Computed values

- SiO$_2$ on Si$_{0.5}$Ge$_{0.5}$(001) with the in-plane lattice parameter of the Si$_{0.5}$Ge$_{0.5}$ fixed to that of Si, Si dangling bond (backed by two Si and one Ge, a centre of the Pb family) near the interface, 0.9 Å into the Si0.5Ge0.5 from interface 1, total charge 0, reaction: Si-H + H′2 → Si-H′ + HH′: r²SCAN (remark: one path at one site in one model; the products have a lower arrangement; the same calculation in HSE06 missed its lab check) product-state energy referenced to the isolated neutral passivated defect and gaseous H$_2$ 0.16 eV